{"formula": "ordered Mg0.4Cd0.6Te0.2S0.8", "sg": "Cmc2_1, #36", "xc": "HISS", "theoretical HISS band gap [eV]": 2.92, "theoretical Eg^dir − Eg (HISS) [eV]": 0.02}